Calculations on rhombohedral HfTaC2 (#166) with PBEsol yield a mean density of states in a window of roughly ±0.2 eV centred on EF of 0.226 states/eV per atom.